DFT results

monoclinic C₇H₅N₄Tl [C2/c]
functional: r2SCAN+rVV10 shifted to the HSE06 gap
refractive index at 589 nm (along b): 1.76
refractive index at 589 nm (at 30° from c): 2.05
refractive index at 589 nm (at 22° from a): 2.13

rhombohedral Cs₂TlRh₃F₁₂ [R3̄m]
functional: r2SCAN shifted to the HSE06 gap
refractive index at 589 nm (across c): 1.84
refractive index at 589 nm (along c): 1.75

triclinic C₁₂H₁₈MoS₆ [P1̄]
functional: r2SCAN+rVV10 shifted to the HSE06 gap
refractive index at 589 nm (at 43° from c): 3.54
refractive index at 589 nm (at 8° from a): 2.37
refractive index at 589 nm (at 39° from b): 3.94

Na2CaCoO4 [I-4]
functional: r2SCAN+U shifted to the HSE06 gap
refractive index at 589 nm (across c): 2.29
refractive index at 589 nm (along c): 1.79

tetragonal BaAg₂Se₂ [I4₁/amd]
functional: r2SCAN+rVV10 shifted to the HSE06 gap
refractive index at 589 nm (across c): 2.56
refractive index at 589 nm (along c): 2.65

tetragonal SbF₃ (antimony trifluoride) [P4/nmm]
functional: r2SCAN+rVV10 shifted to the HSE06 gap
refractive index at 589 nm (across c): 1.67
refractive index at 589 nm (along c): 1.51
measured: SbF3 (Ama2): refractive index = 1.574 (at 589 nm, least principal value)

orthorhombic CrBr₂F₂ [Cmmm]
functional: r2SCAN+U+rVV10 shifted to the HSE06 gap
refractive index at 589 nm (along a): 1.70
refractive index at 589 nm (along b): 2.28
refractive index at 589 nm (along c): 0.45

monoclinic C₁₁H₁₅N₅O₃S [P2₁]
functional: r2SCAN+rVV10 shifted to the HSE06 gap
refractive index at 589 nm (along b): 1.59
refractive index at 589 nm (at 26° from a): 1.88
refractive index at 589 nm (at 35° from c): 1.98

monoclinic TlCd₂InF₈ [P2/m]
functional: r2SCAN shifted to the HSE06 gap
refractive index at 589 nm (at 19° from a): 1.66
refractive index at 589 nm (at 19° from c): 1.68
refractive index at 589 nm (along b): 1.71

triclinic Sm(NH₂SO₃)₃·2H₂O [P1̄]
functional: r2SCAN+rVV10 shifted to the HSE06 gap
refractive index at 589 nm (at 30° from a): 1.60
refractive index at 589 nm (at 50° from b): 1.62
refractive index at 589 nm (at 18° from c): 1.63

SrCd2MnF8 [I-4]
functional: r2SCAN+U shifted to the HSE06 gap
refractive index at 589 nm (across c): 1.55
refractive index at 589 nm (along c): 1.56

monoclinic Rb₂SiTeSeS [C2/m]
functional: r2SCAN+rVV10 shifted to the HSE06 gap
refractive index at 589 nm (along b): 1.96
refractive index at 589 nm (perpendicular to the ab plane): 2.11
refractive index at 589 nm (along a): 2.22

monoclinic Tl₃La₂PuTe₆ [C2/m]
functional: r2SCAN+rVV10 shifted to the HSE06 gap
refractive index at 589 nm (nearly perpendicular to the ab plane): 3.08
refractive index at 589 nm (at 8° from a): 3.21
refractive index at 589 nm (along b): 3.22

monoclinic Sc₂Zr₂O₇ [C2/m]
functional: r2SCAN shifted to the HSE06 gap
refractive index at 589 nm (nearly perpendicular to the ab plane): 1.92
refractive index at 589 nm (along b): 1.94
refractive index at 589 nm (at 3° from a): 1.97

monoclinic CeTiF₇ [P2₁]
functional: r2SCAN+U shifted to the HSE06 gap
refractive index at 589 nm (along b): 1.58
refractive index at 589 nm (at 27° from a): 1.60
refractive index at 589 nm (at 15° from c): 1.63

trigonal LaInWO₆ [P3̄1c]
functional: r2SCAN shifted to the HSE06 gap
refractive index at 589 nm (across c): 2.18
refractive index at 589 nm (along c): 2.10

monoclinic K₄As₂O₇ [C2/c]
functional: r2SCAN shifted to the HSE06 gap
refractive index at 589 nm (at 35° from c): 1.57
refractive index at 589 nm (along b): 1.59
refractive index at 589 nm (at 29° from a): 1.59

trigonal C₇H₁₀Cl₃NO₄ [P3₁]
functional: r2SCAN+rVV10 shifted to the HSE06 gap
refractive index at 589 nm (across c): 1.63
refractive index at 589 nm (along c): 1.67

monoclinic Ca₂CuWO₆ [P2₁/c]
functional: r2SCAN shifted to the HSE06 gap
refractive index at 589 nm (along c): 2.19
refractive index at 589 nm (perpendicular to the bc plane): 2.24
refractive index at 589 nm (along b): 2.25

HgTe [Pnma]
functional: r2SCAN+rVV10 shifted to the HSE06 gap
refractive index at 589 nm (along a): 3.89
refractive index at 589 nm (along b): 4.51
refractive index at 589 nm (along c): 4.09
measured: HgTe (F-43m): refractive index = 3.7

monoclinic CsAgInBr₆ [C2]
functional: r2SCAN+rVV10 shifted to the HSE06 gap
refractive index at 589 nm (at 16° from a): 1.80
refractive index at 589 nm (at 21° from c): 2.15
refractive index at 589 nm (nearly perpendicular to the ac plane): 2.97

C24H26N4O6S2 [P-1]
functional: r2SCAN+rVV10 shifted to the HSE06 gap
refractive index at 589 nm (at 44° from c): 1.57
refractive index at 589 nm (at 24° from a): 1.93
refractive index at 589 nm (at 24° from b): 2.56

monoclinic Tl₃Tm₂BiTe₆ [C2/m]
functional: r2SCAN+rVV10 shifted to the HSE06 gap
refractive index at 589 nm (along b): 4.37
refractive index at 589 nm (at 45° from c): 4.42
refractive index at 589 nm (at 27° from a): 4.88

monoclinic AgIn₂Po₃I [Cm]
functional: r2SCAN+rVV10 shifted to the HSE06 gap
refractive index at 589 nm (along c): 3.51
refractive index at 589 nm (along b): 3.40
refractive index at 589 nm (perpendicular to the bc plane): 3.76

monoclinic BaSrYWO₆ [P2]
functional: r2SCAN+U shifted to the HSE06 gap
refractive index at 589 nm (along b): 1.70
refractive index at 589 nm (at 40° from a): 1.95
refractive index at 589 nm (at 40° from c): 1.96

TlAgSnF6 [P312]
functional: r2SCAN shifted to the HSE06 gap
refractive index at 589 nm (across c): 1.56
refractive index at 589 nm (along c): 1.55

monoclinic Cu(IO₃)₂·2H₂O [P2₁/c]
functional: r2SCAN+rVV10 shifted to the HSE06 gap
refractive index at 589 nm (along b): 1.76
refractive index at 589 nm (at 22° from c): 1.91
refractive index at 589 nm (at 36° from a): 1.96

triclinic C₁₃H₁₅N₃O₂S [P1̄]
functional: r2SCAN+rVV10 shifted to the HSE06 gap
refractive index at 589 nm (at 36° from b): 1.58
refractive index at 589 nm (at 25° from c): 1.75
refractive index at 589 nm (at 27° from a): 1.87

triclinic C₂₆H₂₂N₄O₄ [P1̄]
functional: r2SCAN+rVV10 shifted to the HSE06 gap
refractive index at 589 nm (at 42° from a): 1.66
refractive index at 589 nm (at 6° from c): 1.93
refractive index at 589 nm (at 31° from b): 2.31

monoclinic Pr₂ZnMnO₆ [C2/m]
functional: r2SCAN+U shifted to the HSE06 gap
refractive index at 589 nm (at 38° from a): 2.36
refractive index at 589 nm (at 12° from b): 2.37
refractive index at 589 nm (along c): 2.42

triclinic KTl₂TiBr₆ [P1̄]
functional: r2SCAN+U+rVV10 shifted to the HSE06 gap
refractive index at 589 nm (at 25° from b): 2.03
refractive index at 589 nm (at 55° from a): 2.05
refractive index at 589 nm (at 36° from a): 2.06

K3AgNp2S6 [C2/m]
functional: r2SCAN+rVV10 shifted to the HSE06 gap
refractive index at 589 nm (perpendicular to the ab plane): 2.26
refractive index at 589 nm (along b): 2.69
refractive index at 589 nm (along a): 3.12